Crystal; Symmetry; Method; Result
Ba3Ti2O7; Fmm2, #42; r²SCAN; "5p-projected electron count per Ba site in the occupied bands 5.9; centre of gravity of the occupied Ba 5p states with respect to the top of the valence band -10.39 eV; 3d-projected electron count per Ti site in the occupied bands 2.0; centre of gravity of the occupied Ti 3d states with respect to the top of the valence band -2.72 eV; 2p-projected electron count per O site in the occupied bands 5.1; centre of gravity of the occupied O 2p states with respect to the top of the valence band -1.76 eV"
Ba2Pd3AuIn4; P-4m2; r²SCAN; "5p-projected electron count per Ba site in the occupied bands 6.0; mean energy of the filled barium 5p states measured from the Fermi level -13.71 eV; 4d-projected electron count per Pd site in the occupied bands 9.4; mean energy of the filled palladium 4d states measured from the Fermi level -2.88 eV; 5d-projected electron count per Au site in the occupied bands 9.7; mean energy of the filled gold 5d states measured from the Fermi level -4.84 eV"